Simulation summary

With DFT (LDA), we obtain for a neutral Ca-on-Sr antisite defect (CaSr) (site 1 of 2) in ZnCa4Sr3 [P4/mmm] (vs. pure elements, 32 atoms/cell) (remark: doubtful: it includes the strain energy of another functional's geometry) a formation energy of 0.15 eV. With DFT (PBEsol), we obtain for a Ru2Lu3Ge3(010) slab [Cmcm] (film 10.5 angstroms in thickness) a DOS near E_F (about ±0.2 eV) of 0.535 states/eV per atom. Calculations on PtMnTe4 [P2/m] with DFT (PBEsol) yield a calculated band gap of 0.00 eV. In the lab, bulk KO3I (P1) shows an optical gap of 4.02 eV (single crystal, 298 K, optical absorption edge). Calculations on a KO3I(010) slab [P21/m] (film 12.7 angstroms in thickness) with HSE06@PBE yield a calculated band gap of 4.65 eV. Calculations on a neutral Al-on-Y antisite defect (AlY) in AlScYMg [F-43m] (supercell size: 32 atoms) with DFT (r2SCAN) yield an average outward breathing displacement of the defect's nearest neighbours of -0.165 Å and a largest displacement magnitude among host-lattice atoms of 0.166 Å. Calculations on an AlGa2BAs4(010) slab [Cm] (film 7.7 angstroms in thickness) with PET-OMat-S (machine-learned potential) yield a surface energy of 0.53 J/m². Calculations on a substitutional Ge impurity at the Te site (GeTe) (next to 1 Ti and 2 Zr) in ordered Zr0.5Ti0.5Te2 [P2/m] (1-in-16 replacement) with DFT (LDA) (remark: doubtful: it includes the strain energy of another functional's geometry) yield a ΔE_sub of 1.92 eV. With PET-OMat-S (machine-learned potential), we obtain for a neutral Ti-on-Al antisite defect (TiAl) (next to 9 Al and 3 Ti) in Al3AgTi [R3m] (vs. pure elements, 35 atoms/cell) a formation energy of -0.48 eV. With DFT (PBEsol), we obtain for a sheet of CdI2 an E_vac − E_VBM of 6.29 eV. Calculations on a neutral Ca interstitial in BaCa3Se4 [P63/mmc] (48-atom cell) with DFT (r2SCAN) yield a calculated HOMO-LUMO energy gap ΔE_HL of 0.000 eV. With vdW-DF2, we obtain for a substitutional Cd impurity at the Mn site (CdMn) in Al2Ni2PtCoMn2 [P-4m2] (1-in-8 replacement) a DOS near E_F (about ±0.4 eV) of 0.565 states/eV per atom, a near-E_F spin polarization of 0.58 %, a total spin magnetic moment of the cell of 28.61 μB and a largest single-site spin moment (m_max) of 3.092 μB. With DFT (PBEsol), we obtain for a substitutional Bi impurity at the Ge site (BiGe) in La3GeS2 [P-3m1] (1-in-4 replacement) a DOS near E_F (about ±0.4 eV) of 0.536 states/eV per atom. Calculations on a L21 InCu2Y(110) slab (film 4.6 angstroms in thickness) with r2SCAN+SOC (remark: doubtful) yield a DOS near E_F (about ±0.2 eV) of 0.475 states/eV per atom. Calculations on InMoO4 [P21/c] with DFT (r2SCAN) yield a largest single-site spin moment (m_max) of 0.591 μB. With PBEsol+DMFT, we obtain for Nb3Pd [Cmmm] a max. long-lived d moment (PM state) of 0.095 μB, a maximum short-time (τ = 0) d-shell moment of 1.750 μB and a quasiparticle mass enhancement of 1.109. With r2SCAN+D3(BJ), we obtain for a 2D sheet of CaI2 (calcium iodide) [R-3m] (1 ML) a cleavage energy E_cl of 0.16 J/m². With DFT (r2SCAN), we obtain for a neutral N-on-C antisite defect (NC) in NiFeCs2C6N6 [Fm-3m] (supercell size: 32 atoms) a total spin magnetic moment of the cell of 3 μB and a largest single-site spin moment (m_max) of 1.712 μB. Calculations on a substitutional C impurity at the Se site (CSe) (3-fold site) in alpha-bismuth selenide (8.33% C-doped) with rVV10 (remark: doubtful: the moment doesn't fit the electron count, so bands are partly filled on this k-mesh) yield a total spin magnetic moment of the cell of 1.333 μB and a largest single-site spin moment (m_max) of 0.599 μB. With PBEsol+DMFT, we obtain for a neutral missing Mg atom (VMg) in GaCrMgS4 [Imma] (supercell size: 28 atoms) a max. long-lived d moment (PM state) of 3.047 μB and a maximum short-time (τ = 0) d-shell moment of 3.288 μB. With DFT (PBEsol), we obtain for a (010) film of Pt5Ni (about 12 Å thick, with Cu for the outermost Pt) a vacuum work function of 4.52 eV. With hybrid DFT (HSE06), we obtain for PdAsS [P213] a calculated band gap of 0.00 eV. Calculations on Sn5Cu10Te13I2 [P1] (short dopant–dopant distance) with DFT (PBEsol) (remark: doubtful: the reference from which the result counts may be unsound) yield an E(pair) − E(isolated defects) of 0.202 eV. With hybrid DFT (HSE06), we obtain for MgNi2P2 [I4/mmm] a DOS near E_F (about ±0.4 eV) of 0.306 states/eV per atom. With DFT (PBEsol), we obtain for an AlTi4GeN2(11-20) slab [P-6m2] (film 4.5 angstroms in thickness) a surface energy of 2.31 J/m². With rVV10, we obtain for Cl substituting for Se (site 6 of 6) in TaW3Se6Te2 [P3m1] (1 in 18) a ΔE_sub of 0.78 eV. Calculations on an Al5Ru6Ti(010) slab [Cmmm] (film 6.3 angstroms in thickness) with DFT (PBEsol) yield a vacuum work function of 4.75 eV. With DFT (PBEsol), we obtain for a substitutional Fe impurity at the Co site (FeCo) (site 1 of 3) in Co4IrRu2Ti [C2/m] (1-in-16 replacement) a DOS near E_F (about ±0.4 eV) of 1.262 states/eV per atom, a near-E_F spin polarization of -0.22 %, a total spin magnetic moment of the cell of 0.450 μB and a largest single-site spin moment (m_max) of 1.473 μB. With DFT (PBEsol), we obtain for SrBaSi3 [Amm2] a volume of 25.2 Å³ per atom. With DFT (PBEsol), we obtain for an AgAu3(0001) slab [P63/mmc] (film 7.2 angstroms in thickness) a surface energy of 0.95 J/m². With hybrid DFT (HSE06), we obtain for a neutral Se-on-Tl antisite defect (SeTl) in CuTlSe [P4/nmm] (supercell size: 24 atoms) (remark: doubtful: a missing or small moment may come from starting with too little spin, or none) a total spin magnetic moment of the cell of 0.000 μB and a largest single-site spin moment (m_max) of 0.000 μB. With DFT (r2SCAN), we obtain for an AlGa8Ni6(0001) slab [R-3] (film 9.7 angstroms in thickness) a vacuum work function of 4.45 eV. Calculations on a neutral missing Te atom (VTe) (site 2 of 6) in PtZrHfTe6 [P3m1] (vs. pure elements, 36 atoms/cell) with MS0 (remark: doubtful: it includes the strain energy of another functional's geometry) yield a formation energy of 2.89 eV.